| crystal | space group | case | functional | result |
|---|---|---|---|---|
| Ga2AlIn3P4As2 | Cm, no. 8 | - | r2SCAN | direction-averaged hole mass m_h (harmonic mean) 0.193 m0; alloy formation enthalpy from the Cm parent compounds GaAl2P2As and GaIn2P2As 7.116 meV/atom |
| YSc2InAlN5 | Imm2 | - | PBEsol | direction-averaged hole mass m_h (harmonic mean) 0.435 m0 |
| monoclinic germanium arsenide | C2/m, no. 12 | free-standing 2D crystal, layer count 1 | LDA | direction-averaged hole mass m_h (harmonic mean) 0.378 m0 |
| ZrPtS2Se2 | Pm, no. 6 | - | r2SCAN+D3(BJ) | direction-averaged hole mass m_h (harmonic mean) 0.762 m0 |